Computed values

compound  symmetry  case  method  calculated band gap [eV]  experiment
Ag₂In  Fd-3m, #227  -  r2SCAN+rVV10  0.00  -
RuW₂AlN₄  P3m1, #156  -  HSE06  0.00  -
LaMnCoP₂  I-4m2, #119  on the lattice of SrMnCoP2  HSE06  0.00  -
Li₂PtH₄  I4/mmm, #139  -  MS2  2.02  -
Nb₃MoS₅Se₃  P3m1, #156  -  r2SCAN+D3(BJ)  0.00  -
LiScSn₂O₆  R3, #146  -  HSE06  4.43  -
anatase-type ZrO₂  I4₁/amd, #141  -  MS-B86bl  4.26  ZrO2 (phase not stated): band gap = 5.8 eV (gate oxide)
InGaAl2N4  C2/m  at 2.5 GPa  HSE06  3.44  -
BaNiZnF₆  P312, #149  -  RS-DDH  8.86  -
CdI2-type VTe₂  -  +4.5% shear strain between [1-100] and [11-20]  TM  0.00  -
C6Br4O6Ru2  C2/m  -  DSH  5.31  -
Ca₂MnO₃  Immm, #71  -  rMS-RPBEl  0.00  -
InAl₄PAs₄  R3m, #160  -0.75% uniaxial strain along [0001]  HSE06  1.51  -
Sn₃MgSSe₃  R3m, #160  -  PBEsol  0.00  -
InAl₂P₂Sb  I-4m2, #119  at 4 GPa  PBEsol+D3  0.81  -
SiCl₃  R-3, #148  -  rVV10  4.80  -
In₂STe₂  Imm2, #44  -  r2SCAN  1.51  -
Ti4Zn  I4/mmm  -1.2% biaxial strain in the (100) plane  PBEsol  0.00  -
HfWSe₂Te₂  P-6m2, #187  -  r2SCAN+rVV10  0.00  -
Ba₂N₂H  C2/c, #15  +2% biaxial strain in the (001) plane, other dimensions held  HSE06  0.00  -
HfPt₂Au  I4/mmm, #139  +1% biaxial strain in the (001) plane  PBEsol  0.00  -
CaNi₂GaSi  I4mm, #107  -  rMS-RPBEl  0.00  -
TiV₂Mo  F-43m, #216  -  HSE06  0.00  -
Ba₂Ag₂PAs  Amm2, #38  -  EV93  0.45  -